Calculations on the reaction 3 MoCl4(g) + SiCl4(g) + 8 H2(g) → Mo3Si(s) + 16 HCl(g) with optB88-vdW//rev-vdW-DF2 (remark: this method missed its lab check, putting depositions too far uphill) yield a reaction energy from total electronic energies of 4.46 eV, a free energy change of the reaction at 200 °C, 1 bar of each gas of 1.98 eV, a free energy change of the reaction at 300 °C, 1 bar of each gas of 1.44 eV and a free energy change of the reaction at 400 °C, 1 bar of each gas of 0.92 eV.